ordered Hf3Sn0.125Si1.875 (Imm2)
functional: r²SCAN
G: 101 GPa
E: 247 GPa

Al6C3N2 (R-3m)
functional: r²SCAN
G: 128 GPa
E: 311 GPa

CrY3C3 (Cmcm)
functional: r2SCAN+rVV10
G: 71 GPa
E: 179 GPa

Al2GeS (I-42d)
functional: r²SCAN
G: 38 GPa
E: 97 GPa

Tl3Ca7N2 (Cmmm)
functional: r²SCAN
G: 33 GPa
E: 80 GPa

PtMg2 (I4/mcm)
functional: r²SCAN
G: 39 GPa
E: 100 GPa

Ba2SnSb3 (Pm)
functional: r2SCAN+rVV10
G: 17 GPa
E: 43 GPa

α-V2O5
functional: r2SCAN+rVV10
G: 40 GPa
E: 102 GPa

Zn2Tb3 (I4/mmm)
functional: r2SCAN+rVV10
G: 32 GPa
E: 81 GPa

Ba2O2F2 (C2/m)
functional: r2SCAN+rVV10
G: 31 GPa
E: 81 GPa

Sn2Rh3Tb (P-3m1)
functional: r²SCAN
G: 36 GPa
E: 98 GPa

In6Ni4Ho (I-42m)
functional: r²SCAN
G: 57 GPa
E: 143 GPa

Zr4HfN4 (I4/m)
functional: r²SCAN
G: 123 GPa
E: 312 GPa

Ge3TeSe2 (P-3m1)
functional: GGA-PBEsol
G: 17 GPa
E: 43 GPa

K2AsH (Cmcm)
functional: r²SCAN
G: 7 GPa
E: 18 GPa

Sc3SiTe2 (I4/mmm)
functional: r²SCAN
G: 39 GPa
E: 97 GPa